Simulation summary

a lone Cr atom on a free-standing graphene membrane with a divacancy, 4 of its perimeter carbon atoms being replaced by O was studied in r2SCAN+rVV10 (remark: not checked against measurements; may not be converged; assumes that the spin changes freely; leaving the opening costs more), where its energy barrier for passing through the monolayer from the landing site equals 0.21 eV and its out-of-plane migration barrier through the layer, starting at the deepest site equals 1.08 eV.